First-principles data

At the r²SCAN+rVV10 on rescaled PBEsol geometries level, a kink in the close-packed type-B ledge, whose riser is a triangular microfacet, on the (111) surface of copper in Fm-3m (using the kinked (13 15 7) surface without reconstruction, kink separation 8.8 Å, terraces of width 7.3 Å) (remark: this method missed its lab check; not converged with the slab's thickness or the k-mesh) shows a mean distance between thermal kinks (estimated at 25 °C for independent kinks) of 53 nm.